Q: What does DFT (r2SCAN) give for an H atom (neighbours Zn at 1.64 Å (which has 4 O), Zn at 1.69 Å (3 O); nearest O at 2.72 and 2.73 Å) at interstitial H (charge -1; as H on metal; nearest metals Zn at 1.6 Å, Zn at 1.7 Å, Zn at 2.7 Å, Zn at 3.0 Å and Zn at 3.0 Å) in amorphous multicomponent oxide with In, Ga and Zn cations in a mole ratio of 1:3:6 (remark: such values missed their lab check, which had only other elements; a learned potential made the glass; usually not the lowest form at this charge; the sign means little, as η is near 1)?
A: The ²H quadrupolar coupling constant (C_Q) is 0.047 MHz and the η_Q is 0.92.

Q: What does r2SCAN+rVV10 give for SiO2 (amorphous, OH-terminated, rearranged) with Cl substituted for OH at an areal density of 2.8 nm⁻² (periodic surface cell, 1.45 nm² in area) (remark: a rebuilt layer, which a real surface needn't reach; one patch of a glass that a learned potential made)?
A: The number of back bonds broken in the simulation cell is 2.

Task: estimate the LAK with a full core hole on r2SCAN geometries result for an O atom (neighbours Zn at 1.97 Å (which has 4 O), Zn at 1.99 Å (4 O), Zn at 1.99 Å (4 O), In at 2.16 Å (5 O)) in amorphous In-Zn-O with In:Zn = 1:3 (melt-quench model no. 1, without defects, 1 eV smearing, energy calibration from the experimental ZnO peak position) (remark: not checked against measurements; a learned potential made the glass).
Answer: O K-edge XANES peak height (absolute cross section, peak 1 of 5) 0.94 Mb, O K-edge absorption cross section at the 2nd of 5 peaks 1.13 Mb, O K-edge NEXAFS cross section at the 3rd of 5 maxima 0.62 Mb, O K-edge absorption cross section at the 4th of 5 peaks 0.52 Mb and O K-edge absorption cross section at the 5th of 5 peaks 0.36 Mb

Task: estimate the DFT (r2SCAN) result for an O atom (bonded to 2 Ga and 1 Zn; 3.54 Å from the defect) at an O vacancy (charge 0; the missing O was bonded to 2 Ga and 1 Zn; nearest metals Ga at 1.5 Å, Ga at 1.8 Å, Zn at 2.7 Å, Ga at 3.4 Å and Zn at 3.5 Å) in amorphous multicomponent oxide with In, Ga and Zn cations in a mole ratio of 1:3:2 (remark: not checked against measurements; a learned potential made the glass; with the core hole its sign may differ).
Answer: initial-state ΔBE(O 1s) vs. the O mean in the defect-free film -0.15 eV and change in the atom's initial-state O 1s binding energy on introducing the defect 0.21 eV

Task: estimate the harmonic transition-state theory on optB88-vdW//rev-vdW-DF2 result for the decomposition of adsorbed AlH(N(CH3)3) into adsorbed Al(N(CH3)3) and an adsorbed H atom on Rh(111) (remark: the same calculation in rev-vdW-DF2 missed its lab check on barriers).
Answer: log10 of the backward rate constant in site⁻¹ s⁻¹ at 300 °C and unit coverages 12.6

Q: What does ωB97M-V//ωB97X-D3(BJ) give for gaseous Ni(CO)2(NMe3) (name: dicarbonyl(trimethylamine)nickel)?
A: The E(cation//cation) − E(cation//neutral) is -0.66 eV.

Task: estimate the harmonic transition-state theory on RPBE//rev-vdW-DF2 result for Al(N(CH3)2)2* + RuCl4* → Al(N(CH3)2)2Cl* + RuCl3* on the Al-terminated RuAl(100) surface (remark: close to its periodic image, so may depend on the cell's size).
Answer: log10 of the forward rate coefficient in s⁻¹ per surface site at 200 °C, for unit coverages of the reactants 8.3, log10 of the forward rate coefficient in s⁻¹ per surface site at 300 °C, for unit coverages of the reactants 9.0 and log10 of the forward rate coefficient in s⁻¹ per surface site at 400 °C, for unit coverages of the reactants 9.5

Task: estimate the r2SCAN+rVV10//rev-vdW-DF2 result for SiCl2 adsorbed on Si-terminated Mo5Si3(110) (remark: the same calculation in rev-vdW-DF2 missed its lab check on binding energies).
Answer: harmonic-oscillator adsorption free energy at 10 Pa, 200 °C -1.58 eV, harmonic-oscillator adsorption free energy at 10 Pa, 300 °C -1.33 eV and harmonic-oscillator adsorption free energy at 10 Pa, 400 °C -1.07 eV

Q: What does B2GP-PLYP-D3(BJ)//ωB97X-D3(BJ) give for gas-phase negative ion formation via e⁻ + CoOBr2 → CoOBr⁻ + Br (remark: not checked against measurements)?
A: The thermochemical onset at 0 K is -2.21 eV.

Task: estimate the ωB97M-V//r2SCAN+rVV10 result for H2S on an a-Si3N4 slab with 4.3 NH2 and 4.3 NH per nm² (molecularly adsorbed at 0.86 per nm²) (remark: not checked against measurements; one small patch, and a learned potential made the glass; the surface is metastable, as it has a lower form).
Answer: E_ad (negative values indicate attraction to the surface) -0.45 eV

Q: What does RPBE give for a single adsorbed Cu atom on Cu(100) surface-alloyed with Ga to 25% of the top layer (remark: not checked against measurements; the added element's arrangement is assumed)?
A: The hopping diffusion barrier E_hop along the lowest-barrier direction is 0.494 eV and the exchange-mechanism migration barrier of the adatom at the surface is 0.444 eV.

Task: estimate the RPBE//rev-vdW-DF2 result for the dissociation of adsorbed AlCl2F into adsorbed AlClF and Cl on the Al/Rh-terminated RhAl(110) surface (remark: this method puts whole depositions too far uphill).
Answer: ΔE of reaction with adsorbates at infinite separation -0.06 eV

Task: estimate the r2SCAN-D4//PBE0-D3(BJ) result for the gas-phase reaction Sc(NEtMe)3 + NH3 → Sc(NH2)(NEtMe)2 + HNEtMe (remark: not checked against measurements).
Answer: 298 K reaction enthalpy 0.7 kJ/mol

Task: estimate the harmonic transition-state theory on rev-vdW-DF2 result for cyclopentadienyl formation on Ir(211) via cyclo[CH(O)CHCHCHCH]* → C5H5* + O* (remark: this method missed its lab check on barriers).
Answer: log10 of the forward rate coefficient in s⁻¹ at 200 °C 1.0, log10 of the forward rate coefficient in s⁻¹ at 300 °C 3.1, log10 of the forward rate coefficient in s⁻¹ at 400 °C 4.6 and log10 of the backward rate constant in site⁻¹ s⁻¹ at 300 °C and unit coverages -5.5

Q: What does harmonic transition-state theory on rev-vdW-DF2 give for the reaction SiH2I2* → SiHI2* + H* on Si-terminated ZrSi2(021) (axes c < a < b) (remark: this method missed its lab check on barriers; no saddle, as the path falls straight to the products; further bonds break past the saddle)?
A: The log10 of the forward rate coefficient in s⁻¹ at 200 °C is 11.9, the log10 of the forward rate coefficient in s⁻¹ at 300 °C is 11.9, the log10 of the forward rate coefficient in s⁻¹ at 400 °C is 12.0, the log10 of the backward rate constant in site⁻¹ s⁻¹ at 300 °C and unit coverages is 1.4 and the reactive sticking coefficient at 300 °C (log10) is 0.0.

Q: What does r2SCAN (VASP) give for substitutional Sb solute on the Ge site at a coherent (111) twin boundary in Ge in Fd-3m (+1 charge state, referenced to the corresponding site in the bulk) (remark: not checked against measurements)?
A: The site energy ΔE in a hexagonal (ABA) stacking environment, 1.2 Å from the central plane of the planar defect is -0.054 eV, the segregation energy in a cubic-stacked layer 2.1 Å from the fault centre is -0.026 eV, the segregation energy in a cubic-stacked layer 4.5 Å from the fault centre is -0.001 eV and the segregation energy in a cubic-stacked layer 5.3 Å from the fault centre is -0.003 eV.

Q: What does DFT-PBEsol give for a periodic (001) heterostructure of rutile-structured TiO2 and SnO2 (7 and 1 cation planes in turn, stress-free, space group Pmna, the ideal rutile cell's axes a ≤ b, single domain at 0 K and fixed strain) (remark: the same calculation in r2SCAN+rVV10 missed its lab check; undoped rutile TiO2 comes out much too soft)?
A: The average total (electronic + ionic) dielectric constant is 222, the static dielectric constant perpendicular to the layers is 264, the a-axis static dielectric constant is 200, the static dielectric constant along b is 200 and the static dielectric tensor component ε_cc is 264.

Q: What does transition-state theory with Eckart tunneling on ωB97M-V//ωB97X-D3(BJ) (ωB97X-V for some structures) give for the gas-phase reaction of NiCl2 with NH3 giving the oxidative-addition product NiH(NH2)Cl2 (remark: this method missed its lab check on rates; needs a change of spin, so may be far slower; may be far slower at low pressure; the pair may be trapped as a complex)?
A: The common logarithm of the limiting high-pressure reaction probability per collision via the singlet route at 100 °C is -34.7, the common logarithm of the limiting high-pressure reaction probability per collision via the singlet route at 200 °C is -28.2, the common logarithm of the limiting high-pressure reaction probability per collision via the singlet route at 300 °C is -23.8 and the common logarithm of the limiting high-pressure reaction probability per collision via the singlet route at 400 °C is -20.8.

Q: What does DFT (r2SCAN) give for an O vacancy near an interface of the HfO2/SiO2/Si(001) stack (0.3 Å into the Si from interface 1, the upper (001) face of Si against SiO2, total charge 0, reaction: Si-Si + H2O → Si-OH + H-Si) (remark: one path at one site in one model; only H's modes are counted; not checked against measurements)?
A: The ZPE correction to the forward barrier (H) is -0.169 eV, the ΔZPE of the forward barrier for D is -0.120 eV, the zero-point correction to the reverse barrier with hydrogen is -0.061 eV, the zero-point contribution to the barrier of the back reaction with deuterium is -0.043 eV, the ΔZPE of reaction for H is -0.108 eV and the zero-point energy correction to the reaction energy, with deuterium is -0.076 eV.

Q: What does ωB97M-V//r2SCAN+rVV10 give for CN adsorbed on the hydroxylated (0001) surface of α-Al2O3, with 15.3 bridging OH groups per nm² (molecularly adsorbed at 0.73 per nm²) (remark: not checked against measurements)?
A: The E_ad (negative values indicate attraction to the surface) is -1.17 eV.

Q: What does DFT (LDA) give for wurtzite Al0.83Sc0.17N with 4.17% Y on the cation sublattice (fully relaxed, single Al38Sc8Y2N48 SQS)?
A: The κ_⊥ (static, perpendicular to c, fixed strain) is 9.32 and the static dielectric constant along c at fixed strain is 11.78.

Task: estimate the ωB97X-D3(BJ) result for the gas-phase reaction HfCp2Cl2 + cyclo[NHSiH2NHSiH2] → Hf(NHSiH2NHSiH2(cyclo[CHCHCHCHCH]))CpCl2 (second reactant: a molecular model of a silazane ring of two Si; surface modeled: silicon nitride) (remark: the new group bends back onto the metal, which a surface may not allow; a structure keeps a stray imaginary mode).
Answer: ΔS_rxn at 298 K and 1 bar -168.8 J/(mol K) and reaction zero-point energy change ΔE_ZPE 3.0 kJ/mol

Task: estimate the ωB97M-V/SMD//B3LYP-D4 result for the aqueous Si(CH2SiH3)(OH)2-CH2SiH3 + F⁻ reaction (Si-C cleavage, SiC or SiCO cluster model) (associative pathway, 3 additional explicit waters, etchant concentration 1 mol/L) (remark: this method missed its lab check).
Answer: gas-phase electronic energy component of the Gibbs free energy of activation at 25 °C -43.1 kJ/mol, implicit solvation contribution to the free energy barrier at 25 °C 117.7 kJ/mol, zero-point component ΔE_ZPE of the Gibbs activation energy at 25 °C 7.4 kJ/mol, thermal correction to ΔH‡ at 25 °C (ZPE not included) -3.5 kJ/mol and activation entropy term −TΔS‡ at 25 °C 63.5 kJ/mol

Task: estimate the HSE06 on r2SCAN geometries result for a Ga atom (neighbours O at 1.81, 1.88, 1.90 and 1.91 Å; H at 2.17 Å; nearest metal Ga at 2.90 Å; 2.17 Å from the defect) at interstitial H (charge 0; as H on metal; nearest metals Ga at 2.1 Å, Ga at 2.2 Å, Ga at 2.9 Å, Ga at 2.9 Å and In at 3.1 Å) in amorphous In-Ga oxide (In:Ga = 1:5) (remark: a learned potential made the glass; the structure isn't a minimum in HSE06; this form is never the stable one in HSE06).
Answer: atomic s spin population ρ_s in the PAW sphere -0.005 electrons, p-electron spin moment of the atom within its PAW sphere -0.003 electrons and d contribution to the atomic spin moment inside the PAW sphere 0.009 electrons